BaLa2ZnO5 (112) surface [I4/mcm]
functional: r²SCAN+rVV10
remark: may be polar
surface energy: 1.56 J/m²

Zn5TeSe4 [I-4], (100) surface
functional: r2SCAN meta-GGA
surface energy: 0.51 J/m²

inverse Heusler Mn2CoSi (111) surface
functional: r2SCAN meta-GGA
surface energy: 1.98 J/m²

Zr4TiSiSb2 [I4/mcm], (110) surface
functional: r²SCAN+rVV10
surface energy: 1.68 J/m²

HoMgNi (0001) surface [P-62m], no spin
functional: DFT (PBEsol)
surface energy: 1.20 J/m²

Ag16BiAl15Te8Se24 (112) surface [P1]
functional: r2SCAN meta-GGA
surface energy: 0.35 J/m²

Ce5Ge3C [P63/mcm], (10-10) surface
functional: r2SCAN meta-GGA
surface energy: 0.97 J/m²

BaIn2Te2S2 (011) surface [Cccm]
functional: r²SCAN+rVV10
surface energy: 0.31 J/m²

Ca3Pt2Bi3 (041) surface [Cmcm]
functional: r2SCAN meta-GGA
surface energy: 0.56 J/m²

In2SbSe (001) surface [P4/mmm]
functional: r2SCAN meta-GGA
surface energy: 0.36 J/m²

Ca4Ni2CuC5 [C2/m], (201) surface, no spin
functional: r2SCAN meta-GGA
surface energy: 1.04 J/m²

Hg8Cd3VTe12 (010) surface [P1]
functional: r²SCAN+rVV10
surface energy: 0.29 J/m²

Pd5B2 [C2/c], (201) surface
functional: r2SCAN meta-GGA
surface energy: 1.68 J/m²

Ni2GaGe3 (221) surface [C222_1], no spin
functional: r2SCAN meta-GGA
surface energy: 1.19 J/m²

Ca2AgSbO6 (12-1) surface [P2_1/m]
functional: r²SCAN+rVV10
surface energy: 1.40 J/m²

C16 Zr2Ni [I4/mcm], (110) surface, no spin
functional: r²SCAN+rVV10
surface energy: 2.25 J/m²

Zr2Ga3 [Fdd2], (110) surface
functional: DFT (PBEsol)
surface energy: 1.90 J/m²

lanthanum orthoantimonate (10-1) surface [P2_1/c]
functional: r²SCAN+rVV10
surface energy: 0.85 J/m²

scheelite strontium tungstate (101) surface
functional: r2SCAN meta-GGA
surface energy: 0.66 J/m²

Ta4AlC3 [P63/mmc], (10-11) surface
functional: DFT (PBEsol)
surface energy: 2.65 J/m²

BaRh2Si9 (021) surface [C2/c]
functional: r2SCAN meta-GGA
surface energy: 1.20 J/m²

ErPt5 [P6/mmm], (20-21) surface
functional: r2SCAN meta-GGA
surface energy: 1.60 J/m²

Ni9O10 (2-21) surface [P-1]
functional: r²SCAN+U+rVV10
surface energy: 1.37 J/m²

Cr5Si3 (211) surface [I4/mcm], no spin
functional: r2SCAN meta-GGA
surface energy: 2.62 J/m²

stannite Ag2CdSnS4 (001) surface
functional: r²SCAN+rVV10
surface energy: 0.40 J/m²

Tb2Ir2Pb [C2/c], (11-1) surface
functional: r2SCAN meta-GGA
surface energy: 1.11 J/m²

Fe2Co5Be [Pbam], (010) surface
functional: r2SCAN meta-GGA
surface energy: 2.28 J/m²

CaBiTaO5 [P1], (21-1) surface
functional: r2SCAN meta-GGA
surface energy: 0.84 J/m²

Mn3Fe2 (11-23) surface [R-3m]
functional: r2SCAN meta-GGA
surface energy: 1.82 J/m²

Na3U4O12 (301) surface [Im-3]
functional: r2SCAN meta-GGA
surface energy: 1.08 J/m²

SrPd6Ga4 (0001) surface [P-6m2]
functional: r2SCAN meta-GGA
surface energy: 1.26 J/m²

Cu3VSe2S2 (021) surface [Cmm2]
functional: r2SCAN meta-GGA
remark: may be polar
surface energy: 0.65 J/m²